DFT results

Calculations on an O atom (neighbours Ga at 1.87 Å (which has 5 O), Zn at 1.88 Å (4 O), Zn at 1.90 Å (5 O); 3.7 Å from the defect) at an O vacancy holding one H (charge +1; as H on metal; the missing O was bonded to 1 In and 3 Zn; nearest metals Zn at 1.9 Å, Zn at 2.3 Å, Zn at 2.5 Å, In at 2.8 Å and Zn at 3.8 Å) in amorphous In-Ga-Zn oxide (In:Ga:Zn = 2:1:2) with r2SCAN ΔSCF (remark: not checked against measurements; a learned potential made the glass; without the cell's charged background, about 0.2 eV higher per unit of positive charge) yield an E<sub>B</sub>(O 1s) − ⟨E<sub>B</sub>(O 1s, defect-free film)⟩ of -0.45 eV.